Simulation summary

formula	system	method	remark	base-10 logarithm of the reaction probability per incident gas molecule at 300 °C, if not blocked by the layer
bond-breaking step MoOCl4* → MoCl4* + oxygen adatom on molybdenum (110) with a preadsorbed CH3 density of 7.1 nm⁻²	1.12 nm² cell	harmonic transition-state theory on optB88-vdW//rev-vdW-DF2	the same calculation in rev-vdW-DF2 missed its lab check on clean surfaces' barriers; the barrier may be too high, as the path starts above the reactants' lowest state; the layer rearranges into a higher form than its reference, and a lower one may exist; may be too fast, as any rise to the separated fragments isn't counted	0.0
reaction N2H4* → NH2NH* + H* on Ru(0001) precovered with 0.6 cymene per nm²	1.59 nm² cell, cymene: p-cymene	harmonic transition-state theory on rev-vdW-DF2	this method missed its lab check on clean surfaces' barriers; any barrier to entering the layer is left out	0.0
reaction Rh(acac)(cod)* → Rh(cod)* + acac* on Rh(111) precovered with 10.2 H per nm²	1.57 nm² cell, acac: acetylacetonate, cod: 1,5-cyclooctadiene	harmonic transition-state theory on optB88-vdW//rev-vdW-DF2	the same calculation in rev-vdW-DF2 missed its lab check on clean surfaces' barriers; any barrier to entering the layer is left out; DFT didn't follow the whole path; may be too fast, as any rise to the separated fragments isn't counted	0.0
the reaction SiH(CH3)3* → Si(CH3)3* + H* on Ir(111) precovered with 11.6 F per nm²	1.03 nm² cell	harmonic transition-state theory on optB88-vdW//rev-vdW-DF2	the same calculation in rev-vdW-DF2 missed its lab check on clean surfaces' barriers; any barrier to entering the layer is left out; may be too fast, as any rise to the separated fragments isn't counted	0.0